Computed values

RPBE//rev-vdW-DF2 gives cyclo[C(CHCH₂)CH(O)CHCHCH]* + * → cyclo[C(CHCH)CH(O)CHCHCH]* + H* over Rh(100) (remark: not checked against measurements) a reaction energy E_rxn, non-interacting separate adsorbates of 0.22 eV.
optB88-vdW//rev-vdW-DF2 predicts that the formation of acac_ads and H_ads from Hacac_ads on the Ir(100) slab (Hacac: acetylacetone (enol), acac: acetylacetonate) (remark: not checked against measurements) has a reaction energy E_rxn, non-interacting separate adsorbates of -0.12 eV.